Computed values

La2FePdO6 (space group R-3), Pt incorporated on the Pd sublattice, 1 out of 4 by r2SCAN+rVV10 (remark: not the ground state; doubtful: it includes the strain energy of another functional's geometry) -> substitution energy E_sub -0.11 eV
LiSc2RuO6 (space group P2_1/c), Zr incorporated on the Sc sublattice, 1 out of 8 by MS-PBEl (remark: not the ground state; doubtful: it includes the strain energy of another functional's geometry) -> substitution energy E_sub -0.68 eV
TaW3Se5Te3 (space group P3m1), Cl substituting for Se (site 1 of 5), 1 in 15 by rVV10 -> substitution energy E_sub 0.56 eV
eulytite (bismuth orthosilicate), Cd incorporated on the Bi sublattice, 1 out of 8 by HSE06 hybrid DFT (remark: doubtful: it includes the strain energy of another functional's geometry) -> substitution energy E_sub 2.87 eV